We ran GGA-PBE on a Ti_V center in VInB2O6 (space group R-3) (1 out of 4) and found that its length of lattice vector a is 4.783 angstrom, its unit cell dimension c is 15.26 angstrom, its mean dopant-site bond length (CN = 6) is 2.023 angstrom and its lattice volume change on a per-atom basis is 0.602 %. When the ordered Hf0.5Ti0.5Si2(110) surface (space group F222) (film 8.5 angstroms in thickness) is calculated with GGA-PBEsol, the WF is 4.16 eV. When the alpha-Sr2CrO4(001) surface (space group I4/mmm) (film 19.1 angstroms in thickness) is calculated with r²SCAN, the DOS within ~0.2 eV of E_F is 0.460 states/eV per atom, the spin polarisation of the electronic states near the Fermi level is 100 % and the highest spin moment of any atom is 2.008 μB. We ran PET-MAD-S 1.6 (machine-learned potential) on Mg3ZnSn2Si2N8 (space group C2) and found that its G_VRH is 87.12 GPa, its aggregate Young's modulus Y (VRH) is 220.2 GPa, its max. Γ phonon freq. (computed cell) is 813.1 1/cm, its mixing energy relative to Mg2SnSiN4 and Zn2SnSiN4 in the I-4 structure is -1.110 meV/atom, its VRH Poisson's ratio is 0.264 and its polycrystalline longitudinal sound velocity is 7.624 km s⁻¹. We ran PBE+D3(BJ) on a freestanding sheet of 4H-SnS2 (4 ML) (remark: doubtful) and found that its VBM depth below vacuum is 6.60 eV. Experiment gives SnS2 (P-3m1) an ionisation energy of 6.44 eV (single crystal, 300 K, slight surface contamination, possible band bending, XPS). We ran GGA-PBE on a neutral V_Mg center in MgPbC2N4 (space group C2/m) (32-atom host supercell, chemical potentials taken from the elemental phases) and found that its formation energy is 5.35 eV. When a Ni_Li center in LiH (space group Fm-3m) (doped with 12.5% nickel) is calculated with rSCAN, the net magnetic moment of the simulation cell (spin only) is 0.999 μB and the highest spin moment of any atom is 0.725 μB. We ran HSE06@PBE on the rutile-type SiO2(100) surface (film 10.6 angstroms in thickness) and found that its electron affinity (EA) is 3.46 eV. In experiments on SiO2 (amorphous), the electron affinity is 0.9 eV (298 K). We ran GGA-PBEsol on the AgCuAl2(110) surface (space group P4mm) (film 7.9 angstroms in thickness) and found that its mean distance to the closest neighbouring atom is 2.616 angstrom, its film thickness (nucleus to nucleus) is 6.229 angstrom and its minimum atomic pair distance r_min is 2.434 angstrom. We ran GGA-PBE on the Ga2AlPAs2(11-20) surface (space group P3m1) (film 5.9 angstroms in thickness) and found that its electron affinity (EA) is 4.94 eV. We ran vdW-DF2 on the (001) surface of HfZrO4 (space group P21/c) (8.0 Å film) and found that its electron affinity (EA) is 3.32 eV. When a slab cut parallel to the (001) plane of Fe (about 7 Å thick, with cobalt in place of the outermost iron) is calculated with GGA-PBEsol, the DOS within ~0.2 eV of E_F is 1.021 states/eV per atom, the spin polarisation of the electronic states near the Fermi level is -55.28 % and the highest spin moment of any atom is 2.566 μB.